Calculated properties

r2SCAN molecular dynamics gives a recoiling Hf atom in HfO2 (monoclinic baddeleyite structure, axes a < b < c, β = 99°, bonded to 7 O, 192-atom cell at 0 K, kicked about 3° off [001], 31° from pointing at a bonded neighbour, on a line that passes 1.1 Å from the O atom 1.8 Å ahead) a farthest excursion of the struck atom (after a recoil of 35.7 eV) of 3.62 Å, a farthest excursion of the struck atom (after a recoil of 39.1 eV) of 3.80 Å and a farthest excursion of the struck atom (after a recoil of 42.8 eV) of 4.08 Å. r2SCAN molecular dynamics predicts that the Sb recoil in Sb2Te3 (Bi2Te3-type, 6 Te nearest neighbours, 140 atoms, 0 K, lattice fixed at r2SCAN+rVV10, PKA launched about 3° off [000-1], 49° away from a bonded neighbour, passing 2.3 Å from the Sb atom lying 4.0 Å ahead) has a farthest excursion of the struck atom (after a recoil of 4.8 eV) of 1.87 Å, a farthest excursion of the struck atom (after a recoil of 5.26 eV) of 2.04 Å, a farthest excursion of the struck atom (after a recoil of 5.76 eV) of 2.82 Å and a farthest excursion of the struck atom (after a recoil of 6.91 eV) of 3.34 Å.